Simulation summary

r2SCAN gives Cd$_4$BeS$_5$ [I$\bar{4}$] a c$_v$ at 298 K of 0.360 J g⁻¹ K⁻¹.
r2SCAN gives Ba$_2$BiVO$_6$ [Cmc2$_1$] a c$_v$ at 298 K of 0.321 J g⁻¹ K⁻¹.
r2SCAN gives LiMoO$_2$(PO$_4$) [P2$_1$/c] a c$_v$ at 298 K of 0.653 J g⁻¹ K⁻¹.
r2SCAN predicts that Gd$_3$CdAlS$_7$ [P6$_3$] has a c$_v$ at 298 K of 0.327 J g⁻¹ K⁻¹.
r²SCAN+U predicts that Ni3TeO6 [R3] has a c$_v$ at 298 K of 0.468 J g⁻¹ K⁻¹.
r2SCAN predicts that Ca$_{11}$Fe$_2$N$_{10}$ [Cm] has a c$_v$ at 298 K of 0.675 J g⁻¹ K⁻¹.
r2SCAN gives KPd$_2$F$_5$ [Pnma] a c$_v$ at 298 K of 0.503 J g⁻¹ K⁻¹.
r2SCAN gives RbLi6(BO3)2F [Pnma] a c$_v$ at 298 K of 1.01 J g⁻¹ K⁻¹.